Computed values

crystal	case	method	remark	net number of Rh atoms deposited per unit area per cycle at 100 °C [atoms/nm²]	net number of Rh atoms deposited per unit area per cycle at 200 °C [atoms/nm²]	net number of Rh atoms deposited per unit area per cycle at 300 °C [atoms/nm²]	net number of Rh atoms deposited per unit area per cycle at 400 °C [atoms/nm²]
thermal ALD of Rh on Rh(100) from Rh(CH2CHCH2)(CO)2, then H2	doses: 10 Pa for 2 s then 100 Pa for 10 s, with 5 s purges	a mean-field microkinetic model on RPBE//rev-vdW-DF2 (worse than guessing on published processes)	this model missed its lab check; the model has no sink for the precursor's carbon, so any that stays limits growth; saturation is unsure, as dense layers rebuild the surface; no growth of Rh, with solid C favoured; that may be false, as this functional puts deposition too far uphill	0.031	0.081	0.072	0.045